Simulation summary

| Compound | Case | Functional | Result |
|---|---|---|---|
| TS of the protolysis GaF₃(g) + HCOOH(g) → Ga(HCOO)F₂(g) + HF(g) | singlet path | ωB97X-D3(BJ) | absolute value of the imaginary frequency 184 cm^-1; Hirshfeld fragment charge (first reactant) -0.04 e |
| the transition state of the gas-phase reaction MoO2Br2 + SiF(OH)(OSiH3)2 → MoO2(OSiF(OSiH3)2)Br + HBr | singlet path; second reactant: a molecular model of a silanol beside a fluoride; surface modeled: silica | ωB97X-D3(BJ) | absolute value of the imaginary frequency 660 cm^-1; Hirshfeld fragment charge (first reactant) 0.07 e |
| transition state of the gas-phase protolysis MoO2Cl2 + CH3CH(CH3)OH → MoO2(CH3CH(CH3)O)Cl + HCl | singlet path | ωB97X-D3(BJ) | absolute value of the imaginary frequency 721 cm^-1; Hirshfeld fragment charge (first reactant) -0.10 e |
| transition state of the gas-phase silylation Ir(acac)(CO)2 + SiH2Cl2 → Ir(SiHCl2)(CO)2 + Hacac | singlet path, step 1 of 2; Hacac: acetylacetone (enol), acac: acetylacetonate | ωB97X-D3(BJ) | absolute value of the imaginary frequency 148 cm^-1; r_Ir–H (extra reactant–reactant bond) 1.93 angstrom; MBO(Ir–H) for the additional bond between reactants 1 and 2 0.20; Hirshfeld fragment charge (first reactant) 0.13 e |
| transition structure for formation of MoO₂ClF and SiH₂ClF via gas-phase ligand exchange of MoO₂F₂ with SiH₂Cl₂ | singlet path | ωB97X-D3(BJ) | absolute value of the imaginary frequency 156 cm^-1; Hirshfeld fragment charge (first reactant) -0.02 e |
| the transition state of the gas-phase insertion RhH(CO)4 + SiH2 → Rh(SiH3)(CO)4 | singlet path, step 2 of 2 | ωB97X-D3(BJ) | absolute value of the imaginary frequency 106 cm^-1; Hirshfeld fragment charge (first reactant) 0.22 e |
| TS of the addition channel leading to Mo(HCOO)(OH)I₂ in the gas-phase reaction of MoO₂I₂ with HCHO | singlet path, step 1 of 2 | ωB97X-D3(BJ) | absolute value of the imaginary frequency 422 cm^-1; r_Mo–O (extra reactant–reactant bond) 2.15 angstrom; MBO(Mo–O) for the additional bond between reactants 1 and 2 0.52; r_O–C (extra reactant–reactant bond) 1.87 angstrom; MBO(O–C) for the additional bond between reactants 1 and 2 0.36; Hirshfeld fragment charge (first reactant) -0.04 e |
| transition state of the gas-phase reaction HfCp2Cl2 + SiH3NHSiH3 → Hf(N(SiH3)2)CpCl2 + CpH | singlet path; second reactant: a molecular model of an imide bridge; surface modeled: silicon nitride | ωB97X-D3(BJ) | absolute value of the imaginary frequency 1222 cm^-1; Hirshfeld fragment charge (first reactant) 0.10 e |
| the transition state of the gas-phase reaction MoOF4 + SiF(OSiH3)3 → Mo(OSi(OSiH3)3)F5 | singlet path; second reactant: a molecular model of a fluoride; surface modeled: silica | ωB97X-V | absolute value of the imaginary frequency 143 cm^-1; Hirshfeld fragment charge (first reactant) 0.07 e |
| transition state of the gas-phase ligand exchange Ir(acac)(CO)2 + SiH2Cl2 → IrCl(CO)2 + SiH2ClOC(CH3)(CHC(CH3)(O)) | singlet path, step 2 of 2; acac: acetylacetonate | ωB97X-D3(BJ) | absolute value of the imaginary frequency 137 cm^-1; Hirshfeld fragment charge (first reactant) 0.14 e |
| gas-phase silyl-transfer TS leading from the reactants Al(CH₃)₂Cl and SiH₄ to the products Al(SiH₃)(CH₃)Cl and CH₄ | singlet path | ωB97X-D3(BJ) | absolute value of the imaginary frequency 1417 cm^-1; r_Al–H (extra reactant–reactant bond) 1.65 angstrom; MBO(Al–H) for the additional bond between reactants 1 and 2 0.30; Hirshfeld fragment charge (first reactant) 0.00 e |
| transition state on the gas-phase abstraction pathway from SiH₂I₂ + Cl to SiHI₂ + HCl | doublet path | ωB97X-D3(BJ) | absolute value of the imaginary frequency 448 cm^-1; Hirshfeld fragment charge (first reactant) -0.01 e; spin density summed over the first reactant's atoms 0.05 |
| gas-phase silyl-transfer TS leading from the reactants TiF₄ and Si₂H₆ to the products Ti(SiH₃)F₃ and SiH₃F | singlet path | ωB97X-D3(BJ) | absolute value of the imaginary frequency 275 cm^-1; r_Ti–Si (extra reactant–reactant bond) 2.73 angstrom; MBO(Ti–Si) for the additional bond between reactants 1 and 2 0.34; Hirshfeld fragment charge (first reactant) -0.16 e |
| transition state of the gas-phase insertion Pt(MeCp)(CH3)3 + SiCl2 → Pt(SiCl2CH3)(MeCp)(CH3)2 | singlet path | ωB97X-D3(BJ) | absolute value of the imaginary frequency 148 cm^-1; Hirshfeld fragment charge (first reactant) 0.49 e |
| transition state for MoCl₅ + B(OH)(OSiH₃)₂ → Mo(OB(OSiH₃)₂)Cl₄ + HCl in the gas phase | doublet path; second reactant: a molecular model of boron's hydroxyl; surface modeled: silica | ωB97X-D3(BJ) | absolute value of the imaginary frequency 842 cm^-1; Hirshfeld fragment charge (first reactant) 0.07 e; spin density summed over the first reactant's atoms 0.99 |
| transition state of the gas-phase abstraction Ti(N(CH3)2)4 + H → Ti(CH3NCH2)(N(CH3)2)3 + H2 | doublet path | ωB97X-D3(BJ) | absolute value of the imaginary frequency 1071 cm^-1; Hirshfeld fragment charge (first reactant) 0.07 e; spin density summed over the first reactant's atoms 0.47 |